Calculated properties

Calculations on the band of the scissor of CH2 bonded to C and Mo (one mode per cell) at the reacting site after the step O-MoCl4* + BEt3 → O-MoEtCl3* + BEt2Cl (earlier: MoCl5 binds at O-H and loses Cl as HCl) on α-cristobalite SiO<sub>2</sub>(101) with a single-silanol density of 4.9 nm⁻² (slab model with a cell area of 1.6 nm²) with GGA-PBEsol (remark: not checked against measurements; the product may have lower forms) yield an infrared intensity (per cell, field normal to the surface) of 4.8 km/mol.